{"compound": "tetragonal KCo2S2", "space_group": "I4/mmm", "method": "PBEsol+SOC", "remark": "doubtful: the result may owe much to the strain of another method's geometry", "net spin moment [Bohr magnetons per atom]": 0.8}
{"compound": "orthorhombic Hf6MoCu", "space_group": "Pmmm", "method": "BEEF-vdW", "density of states N(E) averaged over approximately EF ± 0.2 eV [states/eV per atom]": 1.084}